Simulation summary

Q: What does ωB97M-V//ωB97X-D3(BJ) give for gaseous Hf(OMe)3(py) (name: trimethoxo(pyridine)hafnium) (remark: not checked against measurements)?
A: The adiabatic electron affinity EA_ad (anion undergoes rearrangement) is 0.89 eV.

Q: What does r2SCAN+rVV10//rev-vdW-DF2 give for a NH₂ adlayer on the Al/Cu-terminated (101) surface of θ-CuAl₂ (cell cross-section 1.41 nm^2) (remark: not checked against measurements; at best metastable in rev-vdW-DF2; may be far too high, as forms that rebuild the surface were set aside)?
A: The mean reaction energy per adsorbate for forming the adlayer from NH₃(g) and H₂(g), at 11.4 nm⁻² is -0.66 eV and the mean reaction energy per adsorbate for forming the adlayer from NH₃(g) and H₂(g), at 12.8 nm⁻² is -0.49 eV.

Q: What does DFT (PBEsol) give for O diffusion along the coincidence interface of Rh(111) with N-terminated wurtzite AlN(000-1) (matched at 4:3 surface cells, rotated by 30°, AlN strained by -0.1% and -0.1%) (remark: the same calculation in r2SCAN missed its lab check; an idealized interface)?
A: The energy of substitutional O above the most favourable O configuration there is 0.00 eV.

Task: estimate the rev-vdW-DF2 result for the elementary step Al(N(CH₃)₂)3(ads) → Al(N(CH₃)₂)2(ads) + N(CH₃)₂(ads) on F-precovered RuAl(100) (Al termination, 11.2 F nm⁻²) (cell cross-section 1.61 nm^2) (remark: this method missed its lab check on clean surfaces' barriers; the barrier may be too high, as the path starts above the reactants' lowest state; the layer rearranges into a higher form than its reference, and a lower one may exist; the search may have missed a lower arrangement of the layer; any barrier to entering the layer is left out).
Answer: ETS relative to the gas-phase reactant -2.06 eV

Task: estimate the LAK on r2SCAN geometries result for an O atom (bonded to 2 Ga and 1 Zn; 3.18 Å from the defect) at an O vacancy (charge +2; the missing O was bonded to 2 Ga and 1 Zn; nearest metals Ga at 2.0 Å, Ga at 2.3 Å, Ga at 2.6 Å, Zn at 2.7 Å and In at 3.4 Å) in amorphous multicomponent oxide with In, Ga and Zn cations in a mole ratio of 1:4:1 (remark: such values missed their lab check; a learned potential made the glass; includes a lasting rearrangement of the glass).
Answer: ¹⁷O NMR quadrupolar coupling parameter C_Q 5.88 MHz

Q: What does r2SCAN on r2SCAN+rVV10 geometries give for reacted HfCp(NMe2)3 (turned into C11H24HfN3 (with H from the slab, with no bond to the surface)) on TiN(111) with a complete O monolayer at the would-be N positions and 1/3 ML of H bound to O (surface coverage 0.62 nm⁻²) (remark: an idealized termination; other products may be lower)?
A: The WF after adsorption is 2.11 eV.

Task: estimate the PW6B95-D3(BJ)//ωB97X-D3(BJ) result for the reactant complex (RC) for the ligand-exchange reaction HfH₂(CH₃O)₂ + BH₃ → HfH₃(CH₃O) + BH₂OCH₃ in the gas phase (S = 0) (remark: not checked against measurements).
Answer: relative enthalpy at 298 K (vs. separated reactants) -229.6 kJ/mol

Q: What does r2SCAN+rVV10//rev-vdW-DF2 give for dissociation of adsorbed AlHBr into AlH* and Br* on Al-terminated ZrAl₃(110) (D0₂₃ structure) (remark: this method puts whole depositions too far uphill)?
A: The ΔE of reaction with adsorbates at infinite separation is -0.11 eV.

Task: estimate the ωB97X-D3(BJ) result for the reactant complex (RC) for the ligand-exchange reaction Nb(CH₃)₂F₃ + Al(CH₃)₃ → Nb(CH₃)₃F₂ + Al(CH₃)₂F in the gas phase (S = 0).
Answer: niobium–fluorine distance for the bond that the reaction cleaves 2.00 angstrom, MBO of the Nb–F bond that breaks in the reaction 0.49, aluminum–carbon distance for the bond that the reaction cleaves 2.02 angstrom, MBO of the Al–C bond that breaks in the reaction 0.81, separation of the niobium and carbon atoms between which the reaction forms a bond 2.79 angstrom and MBO(Nb–C) for the bond formed during the reaction 0.26

Q: What does r2SCAN meta-GGA give for a Ga atom (bonded to 4 O; 2.61 Å from the defect) at interstitial H (charge +1; as a hydroxyl; nearest metals Zn at 2.3 Å, Ga at 2.6 Å, In at 2.6 Å, In at 2.7 Å and Ga at 2.9 Å) in amorphous multicomponent oxide with In, Ga and Zn cations in a mole ratio of 2:3:1 (remark: not checked against measurements; a learned potential made the glass; without the cell's charged background, about 0.2 eV higher per unit of positive charge; with the core hole its sign may differ)?
A: The ΔEB(Ga 1s, initial state) with respect to the pristine-film Ga average is 0.39 eV and the change in the atom's initial-state Ga 1s binding energy on introducing the defect is 0.16 eV.

Q: What does r2SCAN+rVV10 give for a shorted capacitor of polar (Pca21) Hf0.5Zr0.5O2 (111) between Pt(111) electrodes (6 cation planes thick, ordered alloy, fcc Pt strained to fit the film, abrupt single-domain model, polarization counted from cubic fluorite, with Nb in place of all the outermost cations and 1/2 O added for each outermost cation at its top interface, polarized away from the top interface, at the interface that the polarization points toward) (remark: not checked against measurements; an electrode reconstructed)?
A: The distance between the film's outermost cation plane and the first electrode plane is 2.75 angstrom, the buckling of the first electrode layer is 0.35 angstrom, the Bader charge summed over the near half of the electrode, per interface area is -1.82 e/nm², the mean Bader charge on the outermost oxygen atoms of the film is -1.24 e and the Δz_max of the film's O beyond its outermost cations is 0.81 angstrom.

Q: What does r2SCAN on PBEsol geometries give for O atoms randomly occupying interstitial sites in dicobalt silicide (Co₂Si) in #62 (6.2 for every 100 sites of the host lattice, starting from ferromagnetic order) (remark: any ferromagnetism of this host is weak, and may not be real; this functional tends to overestimate metals' moments)?
A: The mean absolute local magnetic moment is 0.59 Bohr magnetons and the highest absolute value of the atom-resolved magnetic moments mi is 1.54 Bohr magnetons.

Task: estimate the rev-vdW-DF2 result for the band of the torsion of CH3 bonded to C (2 modes per cell) at the reacting site before the step O-H* + O-SiH2(NHtBu)* → (O)2SiH2* + tBuNH2 (earlier: SiH2(NHtBu)2 binds at O-H and loses NHtBu as tBuNH2) on amorphous InGaZnO₄ with a surface OH density of 6.9 nm⁻² (supercell cross-section 1.2 nm²) (remark: such values missed their lab check in r2SCAN+rVV10; one small patch, and a learned potential made the glass).
Answer: intensity-weighted band centre (harmonic) 285 1/cm

Q: What does PW6B95-D3(BJ)//ωB97X-D3(BJ) give for the gas-phase ligand exchange Ni(EtCp)2 + AlCl3 → Ni(EtCp)Cl + Al(EtCp)Cl2 (remark: not checked against measurements)?
A: The enthalpy of the transition state at 298 K relative to the separated reactants for step 1 of 2 on the triplet pathway is -46.0 kJ/mol.

Q: What does HSE06 on r2SCAN geometries give for an O atom (bonded to 1 In and 2 Ga; 2.64 Å from the defect) at an O vacancy holding one H (charge -1; as H on metal; the missing O was bonded to 2 In, 1 Ga and 1 Zn; nearest metals Ga at 2.1 Å, In at 2.2 Å, Zn at 2.2 Å, In at 2.4 Å and Zn at 3.2 Å) in amorphous In-Ga-Zn oxide (In:Ga:Zn = 1:3:2) (remark: such values missed their lab check; a learned potential made the glass; it may ionize in a larger cell; metals trap two of the electrons, and in HSE06 such forms are almost never as stable as charge +1)?
A: The ¹⁷O NMR quadrupolar coupling parameter C_Q is 6.15 MHz.

Task: estimate the r2SCAN ΔSCF result for substitutional Ga on the Si site next to a C-site vacancy in 4H-silicon carbide in #186 (4H polytype, charge +1, on the C site with 4 Si at 1.89 Å and the Si site with 4 C at 1.89 to 1.90 Å, atom: Ga with 3 C at 1.97 Å, part of the defect) (remark: such values missed their lab check, which had only other elements).
Answer: Ga 2p BE shift referenced to the gallium-on-silicon defect with charge -1 1.39 eV, initial-state contribution to the Ga 2p core-level shift relative to substitutional Ga on the Si site in charge state -1 1.52 eV and core-hole screening contribution to the Ga 2p binding-energy shift with respect to substitutional Ga_Si with charge -1 -0.13 eV

Q: What does HSE06-D3(BJ) give for the band of the Si-O stretch of O bonded to Hf and Si (mixed with the Hf-O stretch of O bonded to Hf and Si; one mode per cell) at the reacting site before the step O-HfBr3* + H2S → O-HfBr2(SH)* + HBr (earlier: HfBr4 binds at O-H and loses Br as HBr) on α-cristobalite SiO₂(101) surface with 4.9 single silanol groups per nm² (supercell cross-section 1.6 nm²) (remark: not checked against measurements)?
A: The IR intensity per cell from the dynamic dipole normal to the surface is 380 km/mol.

Task: estimate the TASK result for Al-site Zn near the a-Al₂O₃/a-In₃GaZn₂O₈ interface (within a-Al₂O₃, 0.7 Å beyond interface 2, first shell of 5 O) (remark: one site in one model; shallow levels aren't counted).
Answer: stable charge state q for any EF in the a-In₃GaZn₂O₈ gap -1 e

Task: estimate the r2SCAN meta-GGA result for P at the Σ5 (001) twist grain boundary in fcc Ir (substituting for Ir 0.9 Å from the boundary plane, one solute atom per 0.74 nm²) (remark: this method missed its lab check).
Answer: energy of the segregated solute minus that of the solute on a substitutional site in bulk Ir -1.62 eV

Q: What does r2SCAN meta-GGA give for C_O with an additional H near the a-SiO₂/a-InGaZnO₄ interface, model 2 (a-InGaZnO₄ side of interface 1, d = 1.9 Å) (remark: one site in one model; one charge is only metastable; the glass itself may hold the carrier; includes a wider rearrangement of the stack; its depth differs with its charge; the same calculation in HSE06 missed its lab check)?
A: The +3/+2 CTL referenced to the VBM of amorphous InGaZnO₄ is 2.07 eV.

Task: estimate the ωB97M-V/C-PCM//B3LYP-D4 result for the wet-etch step in which aqueous F⁻ with NH₄⁺ cleaves the Si-Si bond of SiH₂(OH)-SiH₃ (cluster model of Si) (microsolvated by 3 additional H2O, c(preassociated etchant) = 1 mol/L, associative path) (remark: this method missed its lab check; the change with temperature is unreliable).
Answer: per-bond log10 TST rate (rate in s⁻¹) for 1 M preassociated etchant at T = 80 °C 3.6

Q: What does r2SCAN meta-GGA give for substitutional Li on the Ta site in Ta₄N₅ in #87?
A: The Bader charge on Li is 0.89 e, the local magnetic moment on Li is 0 Bohr magnetons, the defect relaxation volume is -2.1 Å^3 and the shortest Li-N interatomic distance is 2.07 angstrom.

Task: estimate the HSE06 on r2SCAN geometries result for an O atom (bonded to 2 In and 1 Zn; 3.35 Å from the defect) at an O vacancy holding one H (charge -1; as H on metal; the missing O was bonded to 1 In, 1 Ga and 2 Zn; nearest metals Ga at 1.5 Å, Zn at 1.9 Å, In at 2.0 Å, Zn at 2.7 Å and Zn at 2.8 Å) in amorphous In-Ga-Zn oxide (In:Ga:Zn = 5:1:6) (remark: such values missed their lab check; a learned potential made the glass; it may ionize in a larger cell; metals trap two of the electrons, and in HSE06 such forms are almost never as stable as charge +1).
Answer: ¹⁷O NMR quadrupolar coupling parameter C_Q 4.83 MHz

Task: estimate the transition-state theory on PBE0-D3(BJ) on r2SCAN+rVV10 geometries result for one NH3 molecule in amorphous As2Se3 (remark: not checked against measurements; a learned potential made the glass; may hold only below about 10^4 Pa; uncertain by an order of magnitude or more; a real film may be far more permeable; in some cells one of the path's saddles is unconfirmed, so the barrier may be too low, or a lower path may be missing).
Answer: log10 of the permeability coefficient in mol/(m·s·Pa) at infinite dilution and 25 °C, median over 5 simulation cells -21.4

Task: estimate the TASK result for H interstitial near the HfSiO₄–Si(001) interface (0.1 Å into the Si from interface 1, the upper (001) face of Si against HfSiO4, bonded to 1 O at charge +1, bonded to 1 Si at charge -1) (remark: one site in one model; includes a wider rearrangement of the stack; not converged with the cell's size; its depth differs with its charge; the same calculation in HSE06 missed its lab check).
Answer: (+1/-1) charge transition level above the Si VBM 0.85 eV

Q: What does HSE06 ΔSCF on r2SCAN geometries give for a Ga atom (neighbours O at 1.83, 1.85, 1.87 and 1.90 Å; nearest metal In at 3.11 Å; 2.25 Å from the defect) at interstitial H (charge +1; as a hydroxyl; nearest metals Ga at 2.2 Å, Ga at 2.4 Å, Zn at 2.5 Å, In at 3.0 Å and In at 3.0 Å) in amorphous In-Ga-Zn oxide (In:Ga:Zn = 3:2:1) (remark: not checked against measurements; a learned potential made the glass; without the cell's charged background, about 0.2 eV higher per unit of positive charge)?
A: The EB(Ga 2p) − ⟨EB(Ga 2p, defect-free film)⟩ is 0.68 eV.

Q: What does HISS give for H at an interstitial site in amorphous In-Ga-Sn oxide (In:Ga:Sn = 4:1:1 at. ratio) (N = 155 atoms, sample 2, EF − E_CBM = 0, with respect to ½H₂) (remark: a learned potential made the glass; the activation energy is too high, to judge by measurements on In-Ga-Zn oxides)?
A: The formation plus migration energy for long-range diffusion, from the lowest-energy site, charge state +1 is 0.16 eV.

Q: What does r2SCAN+rVV10 give for wurtzite AlN(0001) sandwiched between short-circuited Ru(0001) electrodes (8 cation planes thick, hcp Ru strained to fit the film, abrupt single-domain model, with 1/3 H added for each outermost cation at its top interface, polarized away from the top interface) (remark: not checked against measurements; sensitive to the k-mesh; sensitive to the k-mesh in the reference capacitor)?
A: The shift in the top-electrode electron injection barrier, referenced to the stoichiometric interface is 0.06 eV.

Task: estimate the LC-ωPBE result for a Si dangling bond (backed by two Si and one Ge, a centre of the Pb family) near the interface of SiO2 on Si0.5Ge0.5(001) strained to Si (0.9 Å into the Si0.5Ge0.5 from interface 1, total charge 0, reaction: Si• + H2O → Si-OH + H) (remark: one path at one site in one model; the bonds that change differ from those named; the released atom ends up bonded, not free; may include a change elsewhere in the stack; not checked against measurements).
Answer: TS energy referenced to the separated reactants, neutral dangling bond and gas-phase H₂O 1.00 eV and EFS relative to neutral DB + H₂O(g) -0.37 eV

Task: estimate the r2SCAN+rVV10 result for Cl-terminated Ge(111) (one Cl per top Ge) with 21.7 O per nm² adsorbed (1.25 nm^2 surface supercell) (remark: a rebuilt layer, which a real surface needn't reach).
Answer: ⟨q_Bader⟩ before modification, lifted surface Ge bonded to 2 added O 0.52 e and mean Bader charge after the modification, lifted surface Ge bonded to 2 O of the added atoms 2.26 e

Q: What does r2SCAN+rVV10 give for the removal of one surface atom as Si(g) on initially adsorbate-free p(2×2) buckled-dimer Si₀.₅Ge₀.₅(100), bearing 0.8 adsorbed O atoms per nm² (1.23 nm^2 surface supercell) (remark: not checked against measurements; a rebuilt layer, which a real surface needn't reach; an upper bound; one random arrangement of the alloy)?
A: The lowest-energy removal cost among the sites examined, any ligands taken off the surface is 5.31 eV.

Q: What does RPBE at r2SCAN's lattice give for substitutional Al on the Ti site next to substitutional N on the O site in anatase titanium dioxide in #141 (charge +1, C1 but nearly Cs symmetry, local vibrational mode: the only one, mainly a stretch of O-N) (remark: its lab check passed, but had no case like this)?
A: The harmonic frequency is 1130 1/cm.